First-principles data

CNNbTa (I-4m2, #119) | DFT (r2SCAN) | density 11.40 g/cm³ | mean distance to the nearest neighbour 2.203 Å | lattice constant a 4.437 Å | lattice constant c 8.878 Å | mean distance from Nb to its 6 nearest neighbours 2.226 Å | mean distance from Ta to its 6 nearest neighbours 2.212 Å
GeO3Ti (R-3, #148) | DFT (PBEsol) | density 3.995 g/cm³ | mean distance to the nearest neighbour 1.916 Å | lattice constant a 4.980 Å | lattice constant c 19.57 Å | mean distance from Ge to its 6 nearest neighbours 2.690 Å
Al4As3P (P-43m, #215) | DFT (PBE) | density 3.306 g/cm³ | mean distance to the nearest neighbour 2.434 Å | lattice constant a 5.674 Å | mean distance from P to its 4 nearest neighbours 2.411 Å | mean distance from As to its 4 nearest neighbours 2.472 Å
AlAsGaIn2P3 (Pm, #6) | DFT (PBE) | density 4.225 g/cm³ | mean distance to the nearest neighbour 2.461 Å | lattice constant a 7.076 Å | lattice constant b 4.088 Å | lattice constant c 13.63 Å | β of the conventional cell 100.0 °